DFT results

Task: estimate the HISS result for Hf2ReS3Se3 [Cm] (biaxially strained by +1% in the (001) plane).
Answer: mean density of states in a window of roughly ±0.2 eV centred on EF 0.101 states/eV per atom